Calculated properties

Compound & Method & Remark & Thermodynamic energy threshold E$_{thr}$ at 0 K [eV] \\
\hline
the gas-phase dissociative electron attachment e⁻ + SiF2(NH3) → SiF(NH3) + F⁻ & r²SCAN-D4//ωB97X-D3(BJ) & not checked against measurements & 3.07 \\